Computed values

monoclinic ordered MgSnAs0.5P1.5 [C2, no. 5], (11-1) slab, against: TiO2 by band alignment (HSE06, as a correction to r²SCAN+rVV10) (remark: about 0.7 eV more on a face of like energy) → CBO vs rutile TiO2 (HSE06) 1.11 eV